a-SiO2 with a surface OH coverage of 4.1 per nm², tetrakis(dimethylamido)hafnium adsorbed on a full inhibitor layer of pivalic acid (bound by tBuCOOH + OH* → C5H9O2* + H2O; 2.8 per nm²), less one molecule per cell,, 1.45 nm² periodic slab, gas held at 10 Pa by transition-state theory on ωB97M-V//r2SCAN+rVV10 (remark: not checked against measurements; one patch of a glass that a learned potential made; the slab has a lower form; with estimated vibrations) => log10 θ_mol,eq (fractional, non-reactive) at 250 °C -5.7
bare amorphous Al2O3, RuO4 adsorbed, 1.11 nm² cell, gas at 10 Pa by transition-state theory on rev-vdW-DF2//r2SCAN+rVV10 (remark: this method missed its lab check on desorption; one patch of a glass that a learned potential made) => log10 θ_mol,eq (fractional, non-reactive) at 250 °C -1.6
TiN(100) (clean surface), MoOCl4 adsorbed, 1.16 nm² periodic slab, gas held at 10 Pa by transition-state theory on optB88-vdW//r2SCAN+rVV10 (remark: not checked against measurements; the adsorbed molecule has a nearly broken bond) => log10 θ_mol,eq (fractional, non-reactive) at 250 °C 0.0
amorphous Si3N4 with 4.3 NH2 and 4.3 NH per 100 Å² of surface, (cyclopentadienyl)tris(dimethylamido)hafnium adsorbed on a full inhibitor layer of 2,2,6,6-tetramethyl-3,5-heptanedione (enol) (bound by Hthd + NH2* → C11H19O2* + NH3; 1.7 per nm²), less one molecule per cell,, 1.16 nm² periodic slab, gas held at 10 Pa by transition-state theory on optB88-vdW//r2SCAN+rVV10 (remark: not checked against measurements; one patch of a glass that a learned potential made; the reference layer relaxed to a lower form; the slab has a lower form; with estimated vibrations) => log10 θ_mol,eq (fractional, non-reactive) at 250 °C -4.4
clean Cu(111), (cyclopentadienyl)tris(dimethylamido)hafnium adsorbed on a full inhibitor layer of pivalic acid (bound by tBuCOOH → C5H9O2* + ½ H2; 3.4 per nm²), less one molecule per cell,, 1.48 nm² periodic slab, gas held at 10 Pa by transition-state theory on r2SCAN+rVV10 (remark: not checked against measurements; the inhibitors move aside, over an unknown barrier; with estimated vibrations) => log10 θ_mol,eq (fractional, non-reactive) at 250 °C -3.4
clean Ru(0001), Hf(NO3)4 adsorbed on a full inhibitor layer of acetic acid (bound by AcOH → C2H3O2* + ½ H2; 7.6 per nm²), less one molecule per cell,, 1.57 nm² periodic slab, gas held at 10 Pa by transition-state theory on rev-vdW-DF2//r2SCAN+rVV10 (remark: not checked against measurements; the adsorbed precursor has a lower state, perhaps behind a barrier; the adsorbed precursor is ionized, so this holds only at about one per cell; with estimated vibrations) => log10 θ_mol,eq (fractional, non-reactive) at 250 °C -7.0
bare W(110), tricarbonyl(cycloheptatriene)molybdenum adsorbed on a full inhibitor layer of aniline (bound by aniline → C6H6N* + ½ H2; 2.0 per nm²), less one molecule per cell,, 1.48 nm² cell, gas at 10 Pa by transition-state theory on r2SCAN+rVV10 (remark: not checked against measurements; the adsorbed molecule has taken so much charge that it has all but reacted; with estimated vibrations) => log10 θ_mol,eq (fractional, non-reactive) at 250 °C 0.0
bare Mo(110), WF6 adsorbed, 1.12 nm² cell, gas at 10 Pa by transition-state theory on rev-vdW-DF2//r2SCAN+rVV10 (remark: this method missed its lab check on desorption; the adsorbed molecule has a nearly broken bond) => log10 θ_mol,eq (fractional, non-reactive) at 250 °C 0.0